First-principles data

At the r2SCAN+rVV10 on rescaled r2SCAN geometries level, Br at a vacancy trap site in cubic W (wolfram) (space group Im-3m) (equilibrium vacancies, 1 bar HBr + 1 bar H2, compound formation excluded) (remark: not checked against measurements) shows a log10 of the solubility in Br atoms per host atom (100 °C) of -75.9, a log10 of the solubility in Br atoms per host atom (400 °C) of -43.9 and a log10 of the solubility in Br atoms per host atom (800 °C) of -29.0.

According to RPBE on rescaled r2SCAN geometries, bromine at an interstitial site (Br_{i}) in cubic Rh (metallic rhodium) (space group Fm-3m) (at 1 bar Br2, assuming no compound formation) (remark: not checked against measurements; the small cell strains the interstitial, raising its energy) has a log10 of the solubility in Br atoms per host atom (100 °C) of -98.1, a log10 of the solubility in Br atoms per host atom (400 °C) of -56.7 and a log10 of the solubility in Br atoms per host atom (800 °C) of -37.5.